Calculated properties

chlorine-covered silicon (001) 2×1 surface, reaction Si2H6(g) + Cl* → SiH3* + SiH3Cl(g) (exchange with a surface group; the two bonds swap partners) at a surface Ge atom next to Ge, 2.36 nm² cell by rev-vdW-DF2//r2SCAN+rVV10 (remark: not checked against measurements) -> ΔE_ads before reaction (negative if bound) -0.21 eV, net reaction energy including product desorption, from separated reactants to separated products -0.68 eV, energy change from separated reactants to products still adsorbed on the surface -0.50 eV
α-cristobalite SiO2(101) with 4.9 F atoms per nm², ligand transfer F* + Hacac → acac* + HF, which hands acac to a top Si atom (originally bonded to 3 O and 1 F), 1.63 nm² cell by RPBE//r2SCAN+rVV10 (remark: not checked against measurements) -> adsorption energy of the reactant in the initial state, negative when bound 0.21 eV, reaction energy with products still adsorbed, relative to the separated reactants 1.07 eV, E_rxn for the most stable form of the surface found, isolated reactants to isolated products 1.16 eV